[revPBE+D3(BJ)] In6C3TeS2 (#8): formation energy referenced to the R3m phases of In2CTe and In2CS = 6.645 meV per atom